First-principles data

Q: What does DFT-PBEsol give for Y2CuO4 (Cmce)?
A: The E_form is -2.77 eV per atom.

Task: estimate the DFT-r2SCAN result for Rh₂BeAl (P2₁).
Answer: E_form -0.67 eV per atom